First-principles data

Formula; Space group; Case; Theory; Remark; Result
AuCN; No. 183; -; HSE06+BSE; -; "reflectance R at λ = 589 nm 21.97 %; optical constant n at 589 nm 2.764"
InGa3PSb3; No. 38; (100) plane strained biaxially by +3%, remaining dimensions unchanged; r2SCAN; -; "reflectance R at λ = 589 nm 40.67 %; optical constant n at 589 nm 3.983; optical constant n at 193 nm 0.866; k (193 nm) 2.264"
D022 VAl3; -; -; r2SCAN; -; "reflectance R at λ = 589 nm 53.73 %; optical constant n at 589 nm 5.306; k (589 nm) 2.470; optical constant n at 193 nm 1.073; k (193 nm) 3.274"
WC; No. 198; -; PBEsol; -; "reflectance R at λ = 589 nm 54.17 %; optical constant n at 589 nm 3.178; k (589 nm) 3.206; optical constant n at 193 nm 2.625; k (193 nm) 3.212"
SrCu2SiTe4; I222; -; PBEsol; -; "reflectance R at λ = 589 nm 39.90 %; optical constant n at 589 nm 4.011; k (589 nm) 1.259; optical constant n at 193 nm 1.269; k (193 nm) 2.167"
HfSn2; No. 63; [001], [010] shear strain component = +3%; LDA; -; "reflectance R at λ = 589 nm 57.71 %; optical constant n at 589 nm 4.085; k (589 nm) 3.575; optical constant n at 193 nm 0.748; k (193 nm) 2.749"
Y2CoNi4Si3; No. 115; ε_[100] = -2%, uniaxial; r2SCAN; -; "reflectance R at λ = 589 nm 55.45 %; optical constant n at 589 nm 2.546; k (589 nm) 3.207; optical constant n at 193 nm 1.824; k (193 nm) 1.756"
cubic antiperovskite Ca3GeO; Pm-3m; at 4 GPa; AM05; -; "reflectance R at λ = 589 nm 37.56 %; optical constant n at 589 nm 3.284; k (589 nm) 1.639; optical constant n at 193 nm 1.186; k (193 nm) 1.451"
Cs4Sr2Cl4IBr3; Amm2; -; HSE06; doubtful; "reflectance R at λ = 589 nm 6.169 %; optical constant n at 589 nm 1.661; k (589 nm) 0.000; k (193 nm) 0.246"
ordered In0.75Ga0.25Lu; No. 123; -; PBEsol; -; "reflectance R at λ = 589 nm 54.84 %; optical constant n at 589 nm 3.068; k (589 nm) 3.260; optical constant n at 193 nm 1.155; k (193 nm) 2.219"
Ni2AgSn; No. 38; -; r2SCAN; -; "reflectance R at λ = 589 nm 50.06 %; optical constant n at 589 nm 2.232; k (589 nm) 2.726; optical constant n at 193 nm 1.465; k (193 nm) 1.992"
CrRhNi2; F222; +2.4% biaxial strain in the (001) plane; r2SCAN; doubtful; "reflectance R at λ = 589 nm 63.23 %; optical constant n at 589 nm 2.964; k (589 nm) 4.065; optical constant n at 193 nm 0.840; k (193 nm) 2.116"
Ga3AlNSb3; No. 160; -; MVS; -; "reflectance R at λ = 589 nm 27.73 %; optical constant n at 589 nm 3.167; k (589 nm) 0.406; optical constant n at 193 nm 1.281; k (193 nm) 2.498"
ZrNi2P2; I4/mmm; -; PBEsol; -; "reflectance R at λ = 589 nm 52.18 %; optical constant n at 589 nm 3.136; k (589 nm) 3.021; optical constant n at 193 nm 2.286; k (193 nm) 2.310"
PdIn; Pnma; -; PBEsol; -; "reflectance R at λ = 589 nm 53.18 %; optical constant n at 589 nm 2.006; k (589 nm) 2.847; optical constant n at 193 nm 1.371; k (193 nm) 1.927"
Cu2CdSnSe4; C2; -; TASK; -; "reflectance R at λ = 589 nm 25.25 %; optical constant n at 589 nm 1.836; k (589 nm) 1.335; optical constant n at 193 nm 1.732; k (193 nm) 1.814"
InAl3N2P2; Cmm2; on the lattice of InAl3N2As2; r2SCAN; doubtful: it relaxed to a cell whose proportions differ from the given one's by over 8%; "reflectance R at λ = 589 nm 23.01 %; optical constant n at 589 nm 2.816; k (589 nm) 0.264; optical constant n at 193 nm 2.267; k (193 nm) 2.208"
NiSi2P3; No. 8; -; PBEsol; -; "reflectance R at λ = 589 nm 39.39 %; optical constant n at 589 nm 3.554; k (589 nm) 1.647; optical constant n at 193 nm 1.469; k (193 nm) 2.626"
MgAl2SnO6; P-3m1; -; rev-vdW-DF2; -; "reflectance R at λ = 589 nm 9.302 %; optical constant n at 589 nm 1.868; k (589 nm) 0.112; optical constant n at 193 nm 2.122; k (193 nm) 0.334"
α-WB; -; ε_[100] = +1.5%, uniaxial; PBEsol; -; "reflectance R at λ = 589 nm 63.51 %; optical constant n at 589 nm 3.683; k (589 nm) 4.295; optical constant n at 193 nm 2.191; k (193 nm) 2.595"
Nb2RuPt3Si4; P-4m2; at 15 GPa; TPSS; -; "reflectance R at λ = 589 nm 52.63 %; optical constant n at 589 nm 3.908; k (589 nm) 2.985; optical constant n at 193 nm 1.919; k (193 nm) 2.114"
Lu2Mo2C3; No. 12; -; PBEsol; -; "reflectance R at λ = 589 nm 48.88 %; optical constant n at 589 nm 3.401; k (589 nm) 2.691; optical constant n at 193 nm 2.029; k (193 nm) 2.115"
PtCu3; No. 25; ε_[010] = -1%, uniaxial; r2SCAN; -; "reflectance R at λ = 589 nm 62.16 %; optical constant n at 589 nm 2.487; k (589 nm) 3.759; optical constant n at 193 nm 1.309; k (193 nm) 1.677"
MgHg3S2Se2; No. 160; (0001) biaxial strain, ε = -2%; PBEsol; -; "reflectance R at λ = 589 nm 27.83 %; optical constant n at 589 nm 3.075; k (589 nm) 0.662; optical constant n at 193 nm 2.078; k (193 nm) 1.669"